First-principles data

Crystal; System; Theory; Remark; Reactant adsorption energy (negative if bound) [eV]; Overall reaction energy ΔE (isolated reactants → isolated products) [eV]; Energy of reaction with all products still adsorbed, relative to the isolated reactants [eV]; Desorption energy of the gas-phase product [eV]
β-Si3N4(0001) functionalized with 6.0 NH2 and 6.0 NH per square nanometer; "reaction N-SiH2(NH2)* + NH3 → N-SiH(NH2)2* + H2 (co-reactant's ligand exchange; following N-H* + SiH2(NEt2)2 → N-SiH2(NEt2)* + HNEt2 and then N-SiH2(NEt2)* + NH3 → N-SiH2(NH2)* + HNEt2; the grafted Si is bonded to one NH of the surface), 1.50 nm² surface cell"; HSE06-D3(BJ)//r2SCAN+rVV10 with a CCSD(T) cluster correction; not checked against measurements; -0.39; -0.50; -0.56; 0.07